DFT results

Te incorporated on the O sublattice (TeO) in quartz (SiO2) (P3221) (charge 0, atom: O with 2 Si at 1.61 to 1.63 Å, 3.5 Å from the defect) was studied in HSE06 ΔSCF on r2SCAN geometries (remark: such values missed their lab check), where its core-level O 1s binding-energy shift (relative to the perfect crystal) equals -0.05 eV.
gaseous InCl2(NiPr2) (name: dichloro(diisopropylamido)indium) was studied in binary-encounter-Bethe (BEB) theory on Hartree-Fock orbitals with an ωB97M-V threshold (remark: not checked against measurements), where its total electron-impact ionization cross section at 70 eV equals 26.9 Å², its total electron-impact ionization cross section at 100 eV equals 26.3 Å², its total electron-impact ionization cross section at 200 eV equals 21.1 Å², its total electron-impact ionization cross section at 500 eV equals 12.5 Å² and its total electron-impact ionization cross section at 1000 eV equals 7.65 Å².
Within HSE06 + transition-state theory with r2SCAN prefactors, vacant O site in amorphous Ga–Zn oxide (Ga:Zn = 1:5) (sample mean) (remark: a learned potential made the glass; not checked against measurements) is found to have an activation energy of the defect's diffusivity (charge +2, 100 to 400 °C) of 1.52 eV.
Within r2SCAN+rVV10, the reaction SiMe3(OMe) → SiMe3* + OMe* (SiMe3(OMe) = methoxytrimethylsilane) on bare Mo(110) slab (simulation cell cross-section 1.12 nm²) (remark: this method missed its lab check on barriers) is found to have an activation barrier (from the adsorbed state) of 0.39 eV and a transition-state energy (relative to the separated reactants) of -0.66 eV.
Within optB88-vdW//rev-vdW-DF2, the reaction Co(acac)2* → Co(CH3C(O)CHC(CH2)O)(acac)* + H* on Si-terminated CoSi2(111) (acac: acetylacetonate) (remark: this method puts whole depositions too far uphill) is found to have a reaction energy (each species adsorbed separately) of -0.38 eV.
An In atom (bonded to 5 O; to 6 O without the defect; 2.51 Å from the defect) at interstitial H (charge -1; as a hydroxyl; nearest metals Ga at 2.2 Å, In at 2.5 Å, Zn at 2.6 Å, Ga at 2.7 Å and Ga at 2.8 Å) in a-InGaZnO4 (cooling rate 3 K/ps) was studied in HSE06 on r2SCAN geometries (remark: such values missed their lab check, which had only other elements; a learned potential made the glass; it may ionize in a larger cell; metals trap two of the electrons, and in HSE06 such forms are almost never as stable as charge +1; includes a lasting rearrangement of the glass), where its quadrupole coupling C_Q of ¹¹⁵In equals 259 MHz.
Within ωB97M-V//ωB97X-D3(BJ), the gas-phase dissociative electron attachment e⁻ + ZrCl3(StBu) → ZrCl2(StBu)⁻ (rearranged) + Cl (remark: not checked against measurements; a ground state's spin is unsure) is found to have a thermochemical threshold energy at 0 K of 3.57 eV.
Within rev-vdW-DF2, an ordered monolayer of the amine C4H11N (R-NH2 → RNH2*, R = butyl) on unmodified copper (111) (packing density 4.55 molecules/nm², 1 per supercell) is found to have a number of gauche bonds in the tails of 0 per cell, a mean number of bonds to the surface of 1 per molecule and a bond length from the molecule's N to the surface's Cu of 2.18 Å.
the gas-phase dissociative electron attachment e⁻ + BCl2(OSiMe3) → BCl2 + OSiMe3⁻ was studied in PBE0-D3(BJ)//ωB97X-D3(BJ) (remark: not checked against measurements), where its thermochemical threshold energy at 0 K equals 3.56 eV.
Within transition-state theory on PBE0-D3(BJ), the gas-phase reaction VCl4 + NH3 → VCl3(NH2) + HCl (remark: not checked against measurements; the barrier from the reactants' complex may be much higher) is found to have a log10 of the rate per molecule in s⁻¹ under 100 Pa of the co-reactant (200 °C) of -3.6, a log10 of the rate per molecule in s⁻¹ under 100 Pa of the co-reactant (300 °C) of -2.4 and a log10 of the rate per molecule in s⁻¹ under 100 Pa of the co-reactant (400 °C) of -1.6.
CO adsorbed on Rh(111) precovered with 4.0 CO per nm² (1.01 nm² cell) was studied in RPBE//rev-vdW-DF2 (remark: the same calculation in rev-vdW-DF2 missed its lab check on clean surfaces), where its adsorption energy (negative if bound) equals -1.39 eV and its change in adsorption energy from the clean surface (positive if weaker) equals 0.19 eV.
Within r2SCAN+rVV10, the reaction O-H* + RuCp2 → O-Ru(C5H5)* + CpH (first ligand exchange) on hydroxylated alpha-Al2O3 (0001) surface with 15.3 bridging OH groups per square nanometre (periodic surface cell, 1.37 nm²) is found to have a zero-point correction to the activation barrier (from the adsorbed state) of -0.06 eV, a zero-point correction to the transition-state energy (relative to the separated reactants) of -0.04 eV, a zero-point correction to the adsorption energy before reaction of 0.02 eV and a zero-point correction to the reaction energy (from the separated reactants to the separated products) of -0.08 eV.
Within r²SCAN, F incorporated on the O sublattice (FO) in A-type La2O3 (charge +1, on the O site with 6 La at 2.73 Å, atom: O with 4 La at 2.31 to 2.46 Å, 5.1 Å from the defect) is found to have a Bader charge of O (ground state) of -1.36 e and a change in the Bader charge of O (from the perfect crystal) of 0.00 e.
MoOF4 adsorbed on bare Co(0001) slab (simulation cell cross-section 0.84 nm²) was studied in transition-state theory on rev-vdW-DF2//r2SCAN+rVV10 (remark: this method missed its lab check on desorption; the adsorbed molecule has a nearly broken bond), where its Arrhenius activation energy of molecular desorption (250 °C) equals 1.02 eV, its log10 of the rate constant of molecular desorption in s⁻¹ (150 °C) equals 5.0, its log10 of the rate constant of molecular desorption in s⁻¹ (250 °C) equals 7.3, its log10 of the rate constant of molecular desorption in s⁻¹ (350 °C) equals 8.9 and its log10 of the rate constant of molecular desorption in s⁻¹ (450 °C) equals 10.0.
Sc-doped antipolar orthorhombic Pbca HfO2 with 18.8% Sc on the cation sites and 4.69% charge-compensating O vacancies on the O sites (zero pressure, one Hf26Sc6O61 SQS) was studied in HSE06 on r2SCAN+rVV10 geometries (remark: not checked against measurements), where its calculated band gap (counting any defect levels) equals 5.43 eV.
A C interstitial defect (C_i) in β-Si3N4 (spin-polarized, total moment 1 μB at charge state -1 and 0 μB at charge state -2, not the lowest-energy structure but a metastable one at charge state -2) was studied in HISS (remark: this method missed its lab check), where its transition level above valence band (-1/-2) equals 4.35 eV and its transition level below conduction band (-1/-2) equals 2.28 eV.
The etch step (*Ge)(*GeH)2GeH + H2O(g) + H2O(g) → (*Ge)(*GeH)GeH(OH) + *GeH2 + H2O(g) (H2O breaking the Ge-Ge chain bond, with a second H2O as the proton's relay) on Ge(110) surface with each topmost Ge atom bonded to one H atom (supercell cross-section 1.36 nm²) was studied in transition-state theory on HSE06-D3(BJ)//r2SCAN+rVV10 with a ωB97M-V cluster correction (remark: r2SCAN+rVV10 missed its lab check on barriers), where its log10 of the rate constant of crossing the barrier in s⁻¹ (from the adsorbed state, 25 °C) equals -26.6, its log10 of the rate constant of crossing the barrier in s⁻¹ (from the adsorbed state, 250 °C) equals -11.6 and its log10 of the rate constant of crossing the barrier in s⁻¹ (from the adsorbed state, 600 °C) equals -3.7.
an additional gallium atom in the amorphous Si2N2O matrix (defect charge +1, ensemble average over cells) was studied in r²SCAN (remark: not checked against measurements; a learned potential made the glass; the guest binds to a flaw of the glass in some cells), where its barrier to migrate 10 Å from its lowest site equals 2.94 eV.
The reaction Si-N + H2O → Si-OH + H-N of one molecule with one Si-N bond in amorphous Si4O5N2 (at one 1.75 Å bond picked for a low transition state, with the attacked Si bonded to 2 O and 2 N, and the leaving N to 3 Si at angles of 115° and 129° to the bond) was studied in transition-state theory on r2SCAN+rVV10 (remark: not checked against measurements; a learned potential made the glass; the attacked bond doesn't fully break; no tunnelling or back reaction), where its log10 of the prefactor in s⁻¹ (including the zero-point term, 25 °C) equals 14.4, its log10 of the rate constant in s⁻¹ (once the molecule is beside the bond, 400 °C) equals 8.8, its log10 of the rate per bond in s⁻¹ (in equilibrium with the gas at 1 bar, 400 °C) equals 5.0, its log10 of the prefactor in s⁻¹ (including the zero-point term, 400 °C) equals 13.3, its log10 of the rate constant in s⁻¹ (once the molecule is beside the bond, 900 °C) equals 10.4 and its log10 of the rate per bond in s⁻¹ (in equilibrium with the gas at 1 bar, 900 °C) equals 5.0.
Within scalar-relativistic CCSD(T), an isolated pair of neutral B and Ni atoms (lowest electronic state found, relative to the separate atoms) (remark: not checked against measurements) is found to have an interaction energy (0.1 Å apart) of 9938.9 eV, an interaction energy (0.125 Å apart) of 6923.8 eV, an interaction energy (0.15 Å apart) of 5039.4 eV, an interaction energy (0.2 Å apart) of 2876.1 eV, an interaction energy (0.25 Å apart) of 1762.4 eV and an interaction energy (0.3 Å apart) of 1148.2 eV.
Within ωB97X-D3(BJ), gaseous Hf(SiH3)4⁺ (doublet, rearranged, cation of: tetrakis(silyl)hafnium) is found to have a shortest Hf-Si distance of 2.510 Å.
the reaction 3 Ni(EtCp)2(g) + AlCl3(g) → Ni3Al(s) + 6 cyclo[C(CHCH3)CHCHCHCH](g) + 3/2 H2(g) + 3 HCl(g) was studied in RPBE//rev-vdW-DF2 (remark: this method missed its lab check, putting depositions too far uphill), where its electronic reaction energy equals 4.40 eV, its reaction free energy with each gas at 1 bar (200 °C) equals -0.99 eV, its reaction free energy with each gas at 1 bar (300 °C) equals -1.93 eV and its reaction free energy with each gas at 1 bar (400 °C) equals -2.88 eV.
Within B3LYP-D4/C-PCM, the first transition state for cleavage of the Si-N bond in the silicon nitride cluster model Si(NH2)2F-NHSiH3 by aqueous NH2O⁻ (3 further explicit waters, etchant at 1 mol/L, associative path; at this point: Si-O forms) is found to have a Si-N distance (bond to the leaving group) of 1.712 Å, a magnitude of the imaginary frequency of 95 cm-1, a Si-O distance (forming bond) of 2.708 Å and an angle between the forming bond and the bond to the leaving group of 82 degrees.
Within harmonic transition-state theory on r2SCAN+rVV10//rev-vdW-DF2, the splitting of adsorbed CN into C and N adatoms on Al/Sc-terminated Al3Sc(111) (remark: the same calculation in rev-vdW-DF2 missed its lab check on barriers; an adsorbed atom has sunk below the surface) is found to have a log10 of the backward rate constant in s⁻¹ (300 °C, per site at unit coverages) of -0.9.